According to r2SCANh, Ag2CdGeS4 (Pmn21) has a theoretical min. direct gap of 1.74 eV, a crystallographic density Dx of 4.78 g/cm^3 and an energy above the convex hull of competing phases of -11 meV atom⁻¹. Experimentally, it has a density of 4.8334 g/cm³ (orthorhombic, Pmn2_1, X-ray density). Experimentally, Ag2CdGeS4 (orthorhombic, Pna2_1, Pna21) has a band gap of 2.32 eV.